Computed values

[HSE06] cubic Cs3AlF6 (Fm-3m): theoretical Eg = 8.7 eV
[HSE06@PBE] 1T-hafnium disulfide, under uniaxial strain of -1% in the [1-100] direction: theoretical minimum direct band gap = 2.773 eV